compound  case  method  remark  C_Q (e²qQ/h) of ¹⁷O [MHz]
amorphous InGaZnO4  O atom (bonded to 2 Ga and 1 Zn; 3.88 Å from the defect) at an O vacancy holding one H (charge -1; as H on metal; the missing O was bonded to 2 In and 1 Zn; nearest metals In at 2.0 Å, In at 2.1 Å, Zn at 2.4 Å, Ga at 2.8 Å and Ga at 2.9 Å)  LAK on r²SCAN geometries  such values missed their lab check; a learned potential made the glass; metals trap two of the electrons, and in HSE06 such forms are almost never as stable as charge +1  3.85